{"formula": "Mn2NiGe", "sg": "#123", "case": "neutral interstitial H, 32-atom cell", "xc": "r2SCAN", "electronic density of states near the Fermi level (within about 0.4 eV) [states/eV per atom]": 0.615, "spin polarization around the Fermi energy [%]": -21.46, "cell spin magnetic moment [μB]": 61.67, "highest spin moment of any atom [μB]": 3.770}
{"formula": "Hf2Pt9Ga", "sg": "#123", "xc": "r2SCAN+D3(BJ)-ATM", "electronic density of states near the Fermi level (within about 0.4 eV) [states/eV per atom]": 0.359}
{"formula": "Au", "case": "Cd substitutional, 1 in 27", "xc": "HSE06", "remark": "doubtful", "electronic density of states near the Fermi level (within about 0.4 eV) [states/eV per atom]": 0.277}
{"formula": "Sr2Zn3InGe4", "sg": "#115", "xc": "HSE12", "electronic density of states near the Fermi level (within about 0.4 eV) [states/eV per atom]": 0.142}